First-principles data

Within HSE06 on r2SCAN geometries, an In atom (bonded to 6 O; 3.26 Å from the defect) at an O vacancy with two H 2.1 and 4.1 Å away (charge +2; as one H on metal and a hydroxyl; the missing O was bonded to 1 In and 2 Ga; the metals nearest to the vacant site are Ga at 2.4 Å, In at 2.5 Å, Ga at 2.6 Å, In at 3.2 Å and In at 3.3 Å) in In-Ga-Zn oxide (amorphous, 3:2:1 metal atomic ratio) (remark: such values missed their lab check, which had only other elements; a learned potential made the glass) is found to have a ¹¹⁵In NQCC (C_Q) of 159 MHz.
Within HSE06 on r2SCAN geometries, an In atom (bonded to 5 O; 3.65 Å from the defect) at an O vacancy holding two H (charge +2; as one H on metal and a hydroxyl; the missing O was bonded to 2 In and 1 Ga; nearest metals Ga at 1.9 Å, In at 2.2 Å, In at 2.2 Å, In at 3.4 Å and In at 3.7 Å) in amorphous In-Ga oxide (In:Ga = 2:1) (remark: such values missed their lab check, which had only other elements; a learned potential made the glass) is found to have a ¹¹⁵In NQCC (C_Q) of 337 MHz.
Within LAK on r2SCAN geometries, an In atom (bonded to 5 O; 3.96 Å from the defect) at interstitial H (charge +1; as a hydroxyl; nearest metals Zn at 2.4 Å, In at 2.6 Å, In at 2.8 Å, In at 2.8 Å and In at 3.4 Å) in amorphous ternary oxide containing indium and zinc in a mole ratio of 2 to 1 (remark: such values missed their lab check, which had only other elements; a learned potential made the glass; includes a lasting rearrangement of the glass) is found to have a ¹¹⁵In NQCC (C_Q) of 176 MHz.
An In atom (neighbours O at 2.03, 2.14, 2.16, 2.16, 2.20 and 2.34 Å; nearest metal Ga at 2.99 Å; 3.33 Å from the defect) at interstitial H (charge +1; as a hydroxyl; nearest metals Ga at 2.6 Å, Ga at 2.6 Å, Ga at 2.7 Å, Ga at 3.1 Å and In at 3.3 Å) in amorphous ternary oxide containing indium and gallium in a mole ratio of 1 to 2 was studied in r2SCAN meta-GGA (remark: such values missed their lab check, which had only other elements; a learned potential made the glass; includes a lasting rearrangement of the glass), where its ¹¹⁵In NQCC (C_Q) equals 211 MHz and its EFG asymmetry parameter η equals 0.78.
Within HSE06 on r2SCAN geometries, an In atom (bonded to 6 O; 2.87 Å from the defect) at an O vacancy holding two H (charge +2; as one H on metal and a hydroxyl; the missing O was bonded to 4 In; nearest metals In at 2.2 Å, In at 2.2 Å, In at 2.5 Å, Zn at 3.0 Å and In at 3.1 Å) in In-Ga-Zn oxide (amorphous, 2:1:3 metal atomic ratio) (remark: such values missed their lab check, which had only other elements; a learned potential made the glass; includes a lasting rearrangement of the glass) is found to have a ¹¹⁵In NQCC (C_Q) of 237 MHz.
Within r2SCAN meta-GGA, an In atom (bonded to 6 O; 3.67 Å from the defect) at interstitial H (charge +1; as a hydroxyl; nearest metals Zn at 2.2 Å, Zn at 2.6 Å, Ga at 2.7 Å, Ga at 2.8 Å and In at 2.9 Å) in In-Ga-Zn oxide (amorphous, 1:2:1 metal atomic ratio) (remark: such values missed their lab check, which had only other elements; a learned potential made the glass) is found to have a ¹¹⁵In NQCC (C_Q) of 180 MHz and an EFG asymmetry parameter η of 0.37.
An In atom (bonded to 6 O; 2.78 Å from the defect) at interstitial H (charge +1; as a hydroxyl; nearest metals In at 2.5 Å, In at 2.6 Å, In at 2.7 Å, In at 2.8 Å and In at 3.2 Å) in amorphous ternary oxide containing indium and zinc in a mole ratio of 5 to 1 was studied in HSE06 on r2SCAN geometries (remark: such values missed their lab check, which had only other elements; a learned potential made the glass), where its ¹¹⁵In NQCC (C_Q) equals 141 MHz.
An In atom (bonded to 5 O; to 6 O without the defect; 2.88 Å from the defect) at an O vacancy (charge +2; the missing O was bonded to 3 In and 1 Ga; nearest metals Ga at 2.0 Å, In at 2.3 Å, In at 2.4 Å, In at 2.9 Å and In at 3.5 Å) in In-Ga-Zn oxide (amorphous, 10:1:1 metal atomic ratio) was studied in HSE06 on r2SCAN geometries (remark: such values missed their lab check, which had only other elements; a learned potential made the glass; includes a lasting rearrangement of the glass), where its ¹¹⁵In NQCC (C_Q) equals 364 MHz.
Within LAK on r2SCAN geometries, an In atom (bonded to 5 O; to 4 O without the defect; 3.13 Å from the defect) at an O vacancy (charge +2; the missing O was bonded to 1 In, 1 Ga and 2 Zn; nearest metals Ga at 2.1 Å, Zn at 2.4 Å, In at 2.6 Å, Zn at 2.8 Å and In at 3.1 Å) in In-Ga-Zn oxide (amorphous, 2:1:2 metal atomic ratio) (remark: such values missed their lab check, which had only other elements; a learned potential made the glass; includes a lasting rearrangement of the glass) is found to have a ¹¹⁵In NQCC (C_Q) of 189 MHz.
An In atom (bonded to 6 O at 2.15 to 2.28 Å) in amorphous In-Ga-Zn oxide (In:Ga:Zn = 5:1:3) (defect-free, quenched sample 5) was studied in r2SCAN meta-GGA (remark: such values missed their lab check, which had only other elements; a learned potential made the glass; the sign means little, as η is near 1), where its ¹¹⁵In NQCC (C_Q) equals -73 MHz and its EFG asymmetry parameter η equals 0.94.
An In atom (bonded to 5 O; to 6 O without the defect; 2.50 Å from the defect) at an O vacancy (charge +2; the missing O was bonded to 1 In and 3 Zn; nearest metals Zn at 2.1 Å, Zn at 2.1 Å, In at 2.5 Å, Zn at 2.8 Å and In at 3.3 Å) in amorphous ternary oxide containing indium and zinc in a mole ratio of 1 to 3 was studied in LAK on r2SCAN geometries (remark: such values missed their lab check, which had only other elements; a learned potential made the glass; the sign means little, as η is near 1), where its ¹¹⁵In NQCC (C_Q) equals -256 MHz.
Within r2SCAN meta-GGA, an In atom (with a share of the trapped electrons; neighbours O at 2.16, 2.17, 2.24, 2.26 and 2.57 Å; nearest metal In at 2.80 Å; 1.91 Å from the defect) at an O vacancy with one H 2.3 Å away (charge -1; as H on metal; the missing O was bonded to 3 In and 1 Ga; the metals nearest to the vacant site are In at 1.9 Å, In at 1.9 Å, Ga at 2.1 Å, In at 2.6 Å and Ga at 3.6 Å) in a-InGaZnO4 (remark: such values missed their lab check, which had only other elements; a learned potential made the glass; it may ionize in a larger cell; metals trap two of the electrons, and in HSE06 such forms are almost never as stable as charge +1) is found to have a ¹¹⁵In NQCC (C_Q) of -219 MHz and an EFG asymmetry parameter η of 0.32.
Within r2SCAN meta-GGA, an In atom (bonded to 5 O; 3.91 Å from the defect) at an O vacancy holding two H (charge +2; as one H on metal and a hydroxyl; the missing O was bonded to 1 In, 2 Ga and 1 Zn; nearest metals Ga at 1.7 Å, Zn at 2.0 Å, In at 2.2 Å, Ga at 2.9 Å and In at 3.8 Å) in amorphous In-Ga-Zn oxide (In:Ga:Zn = 2:1:1) (remark: such values missed their lab check, which had only other elements; a learned potential made the glass) is found to have a ¹¹⁵In NQCC (C_Q) of -209 MHz and an EFG asymmetry parameter η of 0.38.
Within HSE06 on r2SCAN geometries, an In atom (bonded to 6 O at 2.08 to 2.28 Å) in amorphous ternary oxide containing indium and gallium in a mole ratio of 1 to 5 (defect-free, melt-quenched sample 7) (remark: such values missed their lab check, which had only other elements; a learned potential made the glass) is found to have a ¹¹⁵In NQCC (C_Q) of 109 MHz.
An In atom (with a share of the trapped electrons; neighbours O at 2.07, 2.17, 2.32 and 2.45 Å; nearest metal Ga at 2.96 Å; 1.64 Å from the defect) at an O vacancy (charge 0; the missing O was bonded to 3 In and 1 Ga; nearest metals In at 1.6 Å, In at 2.0 Å, Ga at 2.4 Å, In at 2.4 Å and In at 3.7 Å) in amorphous ternary oxide containing indium and gallium in a mole ratio of 1 to 1 was studied in r2SCAN meta-GGA (remark: such values missed their lab check, which had only other elements; a learned potential made the glass; the sign means little, as η is near 1), where its ¹¹⁵In NQCC (C_Q) equals -302 MHz and its EFG asymmetry parameter η equals 0.98.
An In atom (bonded to 6 O; 3.29 Å from the defect) at an O vacancy with one H 4.1 Å away (charge -1; as H on metal; the missing O was bonded to 3 In and 1 Ga; the metals nearest to the vacant site are In at 1.6 Å, In at 1.7 Å, In at 2.5 Å, In at 3.3 Å and In at 3.4 Å) in In-Ga-Zn oxide (amorphous, 4:1:1 metal atomic ratio) was studied in r2SCAN meta-GGA (remark: such values missed their lab check, which had only other elements; a learned potential made the glass; it may ionize in a larger cell; metals trap two of the electrons, and in HSE06 such forms are almost never as stable as charge +1), where its ¹¹⁵In NQCC (C_Q) equals -232 MHz and its EFG asymmetry parameter η equals 0.87.